First-principles data

tungsten–4% osmium alloy with no applied strain was studied in PBE in a virtual crystal (remark: counted from the easy core), where its hard-core energy equals 121 meV per b.
Within r²SCAN+rVV10, CsHgSbSe3 in P21/c is found to have a net magnetization of 0.00 μ_B/atom.